r2SCAN, for the best-conducting or the mean polarisation predicts that hexagonal Sc5Pt9Si7 (P-6) (wavelength: 633, thickness: 10) (remark: above a zero of ε1 at 0.27 eV that is too damped to count) has an energy of the lowest plasmon for the best-conducting or the mean polarisation of 19.21 eV.